Computed values

[PET-OMAD-S (machine-learned potential)] ZrNiAuAl (space group P-6m2, no. 187), neutral vacancy on the Zr sublattice (8-fold site), 32-atom cell, from the pure elements: formation enthalpy = 3.21 eV
[AM05] SrCa2YSe4 (space group P2/m), neutral Sr-on-Ca antisite (site 2 of 2), 32-atom cell, from the pure elements (remark: doubtful: it includes the strain energy of another functional's geometry): formation enthalpy = 0.13 eV
[PBEsol] RbScTl2I6 (space group R3, no. 146), neutral Rb on the Tl site (site 1 of 2), 30-atom cell, from the pure elements: formation enthalpy = -1.81 eV
[PET-OMat-S (machine-learned potential)] In5Sn2 (space group C2/m, no. 12), neutral vacancy on the In sublattice (site 1 of 3), 28-atom cell, In-rich: formation enthalpy = 0.31 eV
[r2SCAN] Nb2Cr3Al (space group R-3m), neutral Nb vacancy, 24-atom cell, from the pure elements: formation enthalpy = 4.98 eV
[PET-MAD-S 1.6 (machine-learned potential)] Sc6IrAg5 (space group Immm, no. 71), neutral vacancy on the Ag sublattice (site 2 of 3), 24-atom cell, from the pure elements: formation enthalpy = 1.09 eV
[N12] La4BiTe7 (space group P-4m2, no. 115), neutral Bi on the Te site (site 4 of 5), 24-atom cell, from the pure elements (remark: doubtful: it includes the strain energy of another functional's geometry): formation enthalpy = 1.78 eV
[PBEsol] Cd4OF6 (space group P4_2/nmc, no. 137), neutral vacancy on the F sublattice (site 1 of 2), 44-atom cell, from the pure elements: formation enthalpy = 3.85 eV
[r2SCAN] V2Fe3Ge (space group P6_3/mmc, no. 194), neutral vacancy on the Fe sublattice, 36-atom cell, from the pure elements (remark: doubtful): formation enthalpy = 1.27 eV
[SCAN+rVV10] CdZn5SeTe5 (space group P3m1, no. 156), neutral Cu interstitial, 36-atom cell, from the pure elements (remark: doubtful: it includes the strain energy of another functional's geometry): formation enthalpy = 2.28 eV
[HSE06] BaAgBi (space group P-6m2, no. 187), neutral vacancy on the Ag sublattice, 24-atom cell, from the pure elements (remark: doubtful: it includes the strain energy of another functional's geometry): formation enthalpy = 0.65 eV
[r²SCAN+SOC] Pt3Pd5 (space group R-3m, no. 166), neutral vacancy on the Pd sublattice (site 1 of 3), 32-atom cell, Pt-rich (remark: doubtful: it includes the strain energy of another functional's geometry): formation enthalpy = 1.02 eV
[PET-OMat-S (machine-learned potential)] Ti3Rh2NiGaAl2 (space group Amm2, no. 38), neutral vacancy on the Ti sublattice (site 2 of 2), 27-atom cell, from the pure elements: formation enthalpy = 2.59 eV
[r²SCAN+rVV10] Hf2Mo3Cr (space group R-3m, no. 166), neutral Mo on the Cr site, 24-atom cell, from the pure elements: formation enthalpy = -0.41 eV
[r2SCAN] Mg3Y3Au2Cu (space group P31m), neutral Cu-on-Mg antisite, 27-atom cell, from the pure elements: formation enthalpy = 0.44 eV
[r²SCAN+SOC] Ta3Ni2 (space group I4/mmm, no. 139), neutral vacancy on the Ta sublattice (13-fold site), 25-atom cell, Ta-rich: formation enthalpy = 3.58 eV